We ran r²SCAN+rVV10 on CsNaSe3V [Cmcm] and found that its mean sodium binding energy is 2.18 eV.